At the r²SCAN level, the point defect Sn_In (site 3 of 5) in In5N3P2 in Cm, monoclinic (1 in 15) shows a substitution energy of 0.45 eV.

According to PBEsol, Fe4SeS5 in C2, monoclinic has a density of states within about 0.4 eV of the Fermi level of 0.734 states/eV per atom and an energy of mixing from Fe2Se3 and Fe2S3 in the R-3c structure of 8.440 meV/atom.

At the r²SCAN level, Pb substituting for In (11-fold site) in Sc3Ni2In4 in P-6 (1 in 12) shows a density of states within about 0.4 eV of the Fermi level of 0.363 states/eV per atom.

At the MACE-MPA-0 (machine-learned potential) level, the point defect Sb_As in AuTa4C2As in P-6m2, hexagonal (1 in 4) shows a substitution energy of 1.10 eV.

At the LDA level, the neutral point defect V_Se in Bi2Ni3Se2 in I2_13, cubic (28-atom cell, from the pure elements) (remark: doubtful: it includes the strain energy of another functional's geometry) shows a formation energy of 2.37 eV.

According to optB88-vdW, the neutral point defect V_Zn (next to 1 Ag, 1 Hf and 12 Zn) in Zn14AgHf in Amm2, orthorhombic (32-atom cell) has a density of states within about 0.4 eV of the Fermi level of 0.314 states/eV per atom.

According to HSE06, the point defect As_Sb (site 1 of 3) in In8P5Sb3 in P1, triclinic (1 in 6) has a theoretical gap between filled and empty levels of 0.026 eV.

At the HSE06 level, the point defect H_O (site 3 of 6) in Pt2CuCa7O12 in C2, monoclinic (1 in 24) (remark: doubtful) shows a theoretical widest gap near the Fermi level of 2.224 eV.

At the r²SCAN+SOC level, a (10-10) slab of Mo3W5 in R32, rhombohedral (10.2 Å film) shows a density of states within about 0.2 eV of the Fermi level of 0.762 states/eV per atom.

At the PBEsol level, a (100) surface slab of Pd8MnV2 (about 13 Å thick (on the ordered crystal's own axes), with Au for the outermost Pd) (remark: doubtful) shows a mean distance to the nearest neighbour of 2.578 Å, a height between the outermost atoms of 11.95 Å and a distance from a replaced site to the nearest atom of the rest of the film of 2.692 Å.

At the HSE06 level, RuAgCsCl6 in P312, trigonal shows a net magnetic moment of 0.22 μB per atom.

At the HSE06 level, Co substituting for Pt (site 4 of 5) in Pt5Cu3 in P1 (1 in 15) shows a density of states within about 0.4 eV of the Fermi level of 0.488 states/eV per atom, a spin polarisation near the Fermi level of -7.80 %, a net spin moment of the cell of 4.307 μB and a largest spin moment on one atom of 2.523 μB.